Simulation summary

HSE06 run on dicalcium ruthenate in Pbca finished: calculated band-gap energy = 2.02 eV
HSE06 run on Sr2MgSe3 in Pnma finished: calculated band-gap energy = 3.10 eV